- (101) NaPoSe2 surface (I4_1/amd), 10.7 Å thick film: PBEsol work function φ 3.90 eV
- AgCu5 intermetallic (Cmmm), (010) surface, 10.9 Å thick film: PBEsol work function φ 4.68 eV
- iron oxide Fe5O8 (C2/m), (110) surface, 14.3 Å thick film: HISS (remark: doubtful: this k-mesh is coarse for a metal) work function φ 6.46 eV
- In8Al intermetallic, (100) thin film, approximately 10 Å thick, with Pb on the outermost In sites: PBEsol work function φ 3.77 eV
- zirconium titanium vanadium nitride ZrTi2V2N5 (I4/mmm), (110) surface, 8.5 Å thick film: TM work function φ 2.84 eV
- Sc5Ru4Ga (P4/mmm), (101) surface, 9.4 Å film: vdW-DF2 work function φ 3.97 eV
- ScHf2Zr4 intermetallic (R-3m), (11-20) surface, 7.9 Å thick film: PBEsol work function φ 3.22 eV
- Ti2Pt3Zn2 intermetallic (R-3m), (0001) surface, 13.2 Å thick film: r²SCAN+SOC work function φ 4.48 eV
- YAg8 (I4/mmm), (110) surface, 18.6 Å film: r²SCAN+D3(BJ) work function φ 4.15 eV
- hafnium nickel germanide Hf2NiGe2 (C2/m), (001) surface, 8.5 Å thick film: GAM work function φ 3.78 eV
- Ti2Co7 intermetallic (Fmmm), (001) surface, 17.4 Å thick film: PBEsol work function φ 4.94 eV
- Mg5HfAg4 intermetallic (P4/mmm), (110) surface, 8.9 Å thick film: r2SCAN work function φ 3.91 eV
- TiTa intermetallic (P4/nmm), (001) surface, 12.9 Å thick film: r²SCAN+rVV10 work function φ 3.36 eV
- Fe3PdNi6 intermetallic (P2_1/m), (001) surface, 8.2 Å thick film: r2SCAN work function φ 4.37 eV
- Mg6In8Ga intermetallic (R-3), (0001) surface, 12.2 Å thick film: HSE12 work function φ 3.93 eV
- Ti4Fe intermetallic (I4/m), (110) surface, 15.0 Å thick film: HSE06 work function φ 3.83 eV
- AgCu9 intermetallic (P4/m), (110) surface, 12.2 Å thick film: HSE06 work function φ 4.16 eV
- NbRh2Al intermetallic (P4/mmm), (110) surface, 8.1 Å thick film: PBEsol work function φ 4.63 eV
- MgScAu2 intermetallic, (110) thin film, slab thickness of about 9 Å: mBEEF work function φ 3.88 eV
- (010) Y2CrMoCSi2 surface (Cm), 9.3 Å thick film: PBEsol work function φ 3.85 eV
- yttrium copper phosphide YCu4P2 (P4_2/mnm), (001) surface, 9.4 Å thick film: optB86b-vdW work function φ 4.18 eV
- MnFe2PdNi2 intermetallic, (110) thin film, approximately 7 Å thick, with Co on the outermost Mn sites: r2SCAN work function φ 4.57 eV
- Fe5Ga (C2/m), (100) surface, 10.4 Å film: HSE06 work function φ 3.76 eV
- barium magnesium copper arsenide BaMgCuAs2 (I-4m2), (100) surface, 8.4 Å thick film: mBEEF work function φ 3.36 eV
- Co3Cu (P4/mmm), (110) surface, 3.5 Å film: PBEsol+SOC work function φ 4.81 eV
- MoPd2 intermetallic (R-3m), (0001) surface, 13.4 Å thick film: BLYP work function φ 3.95 eV
- V5Cr4Ni (P4/mmm), (110) surface, 8.2 Å film: HSE06 work function φ 4.88 eV
- Nb2WMo intermetallic, (110) thin film, slab thickness of about 9 Å: HSE06 work function φ 4.62 eV
- (100) B19 TiPd surface (Pmma), 6.8 Å thick film: PBEsol work function φ 4.24 eV
- (001) MnP-type FeAs surface (Pnma), 11.8 Å thick film: BEEF-vdW (remark: not the ground state) work function φ 5.01 eV
- hafnium zirconium niobium sulfide HfZrNbS6, neutral niobium antisite on the zirconium site (NbZr) in a sheet, 36-atom supercell: LDA work function φ 5.81 eV
- (001) cubic Zr2C surface, 9.3 Å thick film: r2SCAN work function φ 3.50 eV